Simulation summary

CdSnAsSb (space group Cc), (010) surface, 13.4 Å film
functional: hybrid DFT (HSE06)
calculated bandgap: 0.95 eV

B2OsPu (space group Pnma), W replacing Pu (WPu), 1 in 8
functional: PET-OMat-S (machine-learned potential)
energy of substitution: 2.00 eV

Y2CoAl (space group P4/mmm)
functional: r2SCAN-L
net magnetic moment μ: 0.20 Bohr magnetons per atom

AsPS8Sc2 (space group P1)
functional: vdW-DF2
ΔE_f: -0.96 eV/atom

Zr4PtGa (space group I422), Hf substituting for Zr, 1 in 16
functional: DFT (r2SCAN)
electronic density of states near the Fermi level (within about 0.4 eV): 0.992 states/eV per atom

BaSrS2O8 (space group P-3m1)
functional: DFT (r2SCAN)
lattice constant a: 5.411 Å
lattice parameter c: 8.032 Å

B6NbV2 (space group R-3m)
functional: DFT-LDA
remark: doubtful: it includes the strain energy of another functional's geometry
ΔE_f: -0.74 eV/atom

Sc6Ge2PTe3 (space group C2/m), (010) surface, 11.8 Å film
functional: DFT-LDA
remark: doubtful: it includes the strain energy of another functional's geometry
specific surface energy: 1.37 J m-2

Sc3Al3N2O6 (space group C2/m), Sn substituting for Sc (4-fold site), 1 in 6
functional: DFT (r2SCAN)
lattice constant a: 10.22 Å
b lattice parameter: 5.942 Å
lattice parameter c: 6.012 Å
doped-site bond distance d_avg, averaged over the 4 nearest neighbours: 2.091 Å
relative change in mean atomic volume: 1.171 %

tetragonal SrHfO3 (space group I4/mcm), Ru substituting for Sr, 1 in 6
functional: DFT (PBEsol)
remark: doubtful
calculated largest energy gap near the Fermi level: 1.019 eV
measured: undoped SrHfO3 (cubic perovskite, Pm-3m): band gap = 6.1 eV

MnAu3 (space group I4/mmm), (100) surface, 4.0 Å film
functional: PBEsol+DMFT
maximum dynamically screened moment of a d shell in the paramagnetic state: 4.065 Bohr magnetons
maximum instantaneous local moment of a d shell: 4.126 Bohr magnetons

Mg11NiSr (space group C2/m), neutral Mg-on-Ni antisite (MgNi), 52-atom cell
functional: DFT (PBEsol)
electronic density of states near the Fermi level (within about 0.4 eV): 0.531 states/eV per atom

PtRu2Sc3, (101)-cut slab, about 12 Å thick ({310} on the underlying cubic axes), with Fe for the outermost Ru
functional: DFT (PBEsol)
electronic density of states near the Fermi level (within about 0.2 eV): 0.675 states/eV per atom
electron spin polarization in an energy window around E_F: -33.65 %
largest on-site spin moment: 2.702 Bohr magnetons

CsGaH4 (space group Pnma), (100) surface, 9.9 Å film
functional: vdW-DF-cx
remark: doubtful: the cells may differ in a second way, such as a distortion that only some of them made, so their differences needn't come from the stated change
calculated bandgap: 5.04 eV

Al3As5GaIn (space group Cm), neutral As vacancy (VAs) (site 4 of 5), 30-atom cell
functional: DFT (PBEsol)
remark: doubtful
M_tot per cell: 0.333 Bohr magnetons
largest on-site spin moment: 0.032 Bohr magnetons

fluorite-type PtSn2, Sb replacing Pt (SbPt), 1 in 8
functional: DFT (PBEsol)
remark: doubtful
electronic density of states near the Fermi level (within about 0.4 eV): 0.492 states/eV per atom

ScZrN (space group P3m1), C substituting for N, 1 in 9
functional: DFT (r2SCAN)
lattice constant a: 3.256 Å
lattice parameter c: 5.368 Å
doped-site bond distance d_avg, averaged over the 6 nearest neighbours: 2.271 Å
relative change in mean atomic volume: 0.844 %

ScSe2Y (space group R3m)
functional: DFT (r2SCAN)
electronic density of states near the Fermi level (within about 0.4 eV): 0.441 states/eV per atom

NiRhTaZn (space group I-4m2), W replacing Ta (WTa), 1 in 8
functional: DFT (PBEsol)
remark: doubtful: the average over energy may be far from the value at the Fermi level itself, and can even change the other way
electronic density of states near the Fermi level (within about 0.4 eV): 0.570 states/eV per atom

B-Nb2O5 (space group C2/c), Sc replacing Nb (ScNb), 1 in 8
functional: DD-RSH-CAM
calculated largest energy gap near the Fermi level: 3.418 eV
calculated HOMO-LUMO energy gap ΔE_HL: 3.418 eV
M_tot per cell: 2 Bohr magnetons
largest on-site spin moment: 0.874 Bohr magnetons
measured: undoped Nb2O5 (phase not stated): band gap = 3.49 eV (approximate)

As4Ga5InP2 (space group Pmm2), Sn replacing Ga (SnGa) (site 1 of 5), 1 in 10
functional: DFT (r2SCAN)
calculated largest energy gap near the Fermi level: 0.679 eV
calculated HOMO-LUMO energy gap ΔE_HL: 0.000 eV

CrPt5 (space group Amm2)
functional: PBEsol+DMFT
maximum dynamically screened moment of a d shell in the paramagnetic state: 3.115 Bohr magnetons
maximum instantaneous local moment of a d shell: 3.480 Bohr magnetons

C3Ta2Ti (space group P-3m1), Cl replacing C (ClC) (site 4 of 4), 1 in 24
functional: DFT (r2SCAN)
electronic density of states near the Fermi level (within about 0.4 eV): 0.236 states/eV per atom

GaIn3N5Sc (space group R3m), (11-20) surface plane, 3.4 Å film
functional: DFT (PBEsol)
calculated bandgap: 1.32 eV

Br2Cs3ORb (space group Immm)
functional: MACE-MPA-0 (machine-learned potential)
ΔE_f: -1.55 eV/atom

Hg8S6SeTe (space group Pm)
functional: HSE12
remark: doubtful: it includes the strain energy of another functional's geometry
excess enthalpy over a mechanical mixture of Pmn21 Hg4S3Se and Pmn21 Hg4S3Te: 1.882 meV/atom

SrZnAsF, (100) film, about 8 Å thick
functional: DFT (PBEsol)
ionisation energy: 3.66 eV

Rh5Si2Ge (space group Pbam)
functional: MACE-MPA-0 (machine-learned potential)
ΔE_f: -0.66 eV/atom

S2Sn (space group R-3m), Rh replacing Sn (RhSn) (site 2 of 2), 1 in 12
functional: HSE06+D3(BJ)
calculated largest energy gap near the Fermi level: 1.298 eV
calculated HOMO-LUMO energy gap ΔE_HL: 0.257 eV
M_tot per cell: 1 Bohr magnetons
largest on-site spin moment: 0.133 Bohr magnetons
measured: undoped S2Sn (hexagonal, P-3m1): band gap = 2.3 eV

CsRbCd2P2 (space group P-3m1), Sb substituting for P, 1 in 8
functional: DFT (r2SCAN)
energy of substitution: 0.03 eV

NbO4Zr (space group I41md), (110) surface plane, 4.8 Å film
functional: DFT (r2SCAN)
electronic density of states near the Fermi level (within about 0.2 eV): 0.215 states/eV per atom

Bi3Yb4 (space group I-43d), neutral Xe interstitial defect (Xe_{i}), 28-atom cell, Yb-rich
functional: MACE-MPA-0 (machine-learned potential)
defect formation enthalpy ΔH_f: 1.74 eV